{"formula": "diffusion of boron along the Σ3 (111)[11̄0] symmetrical tilt grain boundary in body-centered cubic tungsten", "xc": "DFT-PBEsol", "remark": "the same calculation in r2SCAN missed its lab check", "B interstitial migration barrier along [11̄0] [eV]": 2.57, "B interstitial migration barrier along [112̄] [eV]": 2.57}
{"formula": "B diffusion in bulk bcc Mo", "xc": "DFT-r2SCAN", "remark": "this method missed its lab check", "migration barrier of the interstitial B [eV]": 1.28}